HSE06 run on orthorhombic BeZn3S2TeSe in Amm2 (remark: doubtful: it includes the strain energy of another functional's geometry) finished: mixing energy relative to BeZn3S2Se2 and BeZn3S2Te2 in the Amm2 structure = -14.53 meV/atom